Simulation summary

[optB88-vdW//rev-vdW-DF2] Al(CH3CH(CH2)CH3)2(Me-amd) adsorbed on Al-terminated θ-CuAl2(001), Me-amd: N,N'-dimethylacetamidinate (remark: the same calculation in rev-vdW-DF2 missed its lab check on binding energies): harmonic free energy of adsorption at 10 Pa (300 °C) = -0.01 eV, harmonic free energy of adsorption at 10 Pa (400 °C) = 0.35 eV
[rev-vdW-DF2] SiF₄ adsorbate on Pt(111) (remark: this method missed its lab check on binding energies): harmonic free energy of adsorption at 10 Pa (200 °C) = 0.86 eV, harmonic free energy of adsorption at 10 Pa (300 °C) = 1.06 eV, harmonic free energy of adsorption at 10 Pa (400 °C) = 1.27 eV
[optB88-vdW//rev-vdW-DF2] adsorbed AlH₂(Me-amd) on nickel (111), Me-amd: N,N'-dimethylacetamidinate (remark: the same calculation in rev-vdW-DF2 missed its lab check on binding energies; some starts fell apart, so it may be short-lived): harmonic free energy of adsorption at 10 Pa (300 °C) = -0.26 eV, harmonic free energy of adsorption at 10 Pa (400 °C) = 0.05 eV
[rev-vdW-DF2] SiFI₃ on the Si/Ti-terminated C54 TiSi₂(131) surface (a < b < c setting) (remark: this method missed its lab check on binding energies; an adsorbate has partly split; close to its periodic image, so may depend on the cell's size; some starts fell apart, so it may be short-lived): harmonic free energy of adsorption at 10 Pa (200 °C) = -1.34 eV, harmonic free energy of adsorption at 10 Pa (300 °C) = -1.08 eV, harmonic free energy of adsorption at 10 Pa (400 °C) = -0.82 eV
[optB88-vdW//rev-vdW-DF2] AlHCl₂ adsorbed on the Al-terminated NiAl(100) surface (remark: the same calculation in rev-vdW-DF2 missed its lab check on binding energies): harmonic free energy of adsorption at 10 Pa (200 °C) = -1.34 eV, harmonic free energy of adsorption at 10 Pa (300 °C) = -1.09 eV, harmonic free energy of adsorption at 10 Pa (400 °C) = -0.83 eV
[optB88-vdW//rev-vdW-DF2] AlH₂Cl adsorbed on Al-terminated D023-ZrAl₃(110) (remark: the same calculation in rev-vdW-DF2 missed its lab check on binding energies): harmonic free energy of adsorption at 10 Pa (200 °C) = -0.80 eV, harmonic free energy of adsorption at 10 Pa (300 °C) = -0.54 eV, harmonic free energy of adsorption at 10 Pa (400 °C) = -0.29 eV
[r²SCAN+rVV10//rev-vdW-DF2] Rh(EtCp)(chd) adsorbed on Rh(100), chd: 1,3-cyclohexadiene (remark: the same calculation in rev-vdW-DF2 missed its lab check on binding energies): harmonic free energy of adsorption at 10 Pa (200 °C) = -1.05 eV, harmonic free energy of adsorption at 10 Pa (300 °C) = -0.77 eV, harmonic free energy of adsorption at 10 Pa (400 °C) = -0.50 eV
[optB88-vdW//rev-vdW-DF2] Al(N(CH3)2)2(iPr-amd) adsorbed on Al-terminated Ni2Al3(10-11), iPr-amd: N,N'-diisopropylacetamidinate (remark: the same calculation in rev-vdW-DF2 missed its lab check on binding energies): harmonic free energy of adsorption at 10 Pa (200 °C) = -0.74 eV, harmonic free energy of adsorption at 10 Pa (300 °C) = -0.36 eV, harmonic free energy of adsorption at 10 Pa (400 °C) = 0.01 eV
[r²SCAN+rVV10//rev-vdW-DF2] CH3CH2CH2CH3 adsorbed on Al/Cu-terminated η2-CuAl(001) (axes b < c < a) (remark: the same calculation in rev-vdW-DF2 missed its lab check on binding energies): harmonic free energy of adsorption at 10 Pa (200 °C) = 0.69 eV, harmonic free energy of adsorption at 10 Pa (300 °C) = 0.91 eV, harmonic free energy of adsorption at 10 Pa (400 °C) = 1.12 eV
[RPBE//rev-vdW-DF2] CH3NC(CH3)NCH2 adsorbed on Co/Si-terminated CoSi2(110) (remark: the same calculation in rev-vdW-DF2 missed its lab check on binding energies): harmonic free energy of adsorption at 10 Pa (200 °C) = -0.48 eV, harmonic free energy of adsorption at 10 Pa (300 °C) = -0.17 eV, harmonic free energy of adsorption at 10 Pa (400 °C) = 0.14 eV
[RPBE//rev-vdW-DF2] CH3NC(CH3)NCH2 adsorbed on Al/Ru-terminated RuAl(110) (remark: the same calculation in rev-vdW-DF2 missed its lab check on binding energies): harmonic free energy of adsorption at 10 Pa (200 °C) = -0.08 eV, harmonic free energy of adsorption at 10 Pa (300 °C) = 0.22 eV, harmonic free energy of adsorption at 10 Pa (400 °C) = 0.52 eV
[optB88-vdW//rev-vdW-DF2] adsorbed CO on Si/Ti-terminated Ti₅Si₃(0001) (remark: the same calculation in rev-vdW-DF2 missed its lab check on binding energies; the program warned about an electronic state): harmonic free energy of adsorption at 10 Pa (200 °C) = -1.31 eV, harmonic free energy of adsorption at 10 Pa (300 °C) = -1.06 eV, harmonic free energy of adsorption at 10 Pa (400 °C) = -0.81 eV
[rev-vdW-DF2] Ir(C5HF6O2)(CO)₂ adsorbed on Ir(100), hfac: hexafluoroacetylacetonate (remark: this method missed its lab check on binding energies): harmonic free energy of adsorption at 10 Pa (200 °C) = -2.08 eV, harmonic free energy of adsorption at 10 Pa (300 °C) = -1.78 eV, harmonic free energy of adsorption at 10 Pa (400 °C) = -1.48 eV
[rev-vdW-DF2] cyclic fragment cyclo[CH(SiH₃)CHCHCHCH] adsorbed at the Mo/Si-terminated (110) facet of tetragonal MoSi₂ (remark: this method missed its lab check on binding energies; some starts fell apart, so it may be short-lived): harmonic free energy of adsorption at 10 Pa (200 °C) = -0.99 eV, harmonic free energy of adsorption at 10 Pa (300 °C) = -0.67 eV, harmonic free energy of adsorption at 10 Pa (400 °C) = -0.36 eV
[r²SCAN+rVV10//rev-vdW-DF2] SiF₂I₂ adsorbed on the (010) surface of NiSi with mixed Ni/Si termination (lattice parameters b < a < c) (remark: the same calculation in rev-vdW-DF2 missed its lab check on binding energies): harmonic free energy of adsorption at 10 Pa (200 °C) = 0.62 eV, harmonic free energy of adsorption at 10 Pa (300 °C) = 0.87 eV, harmonic free energy of adsorption at 10 Pa (400 °C) = 1.12 eV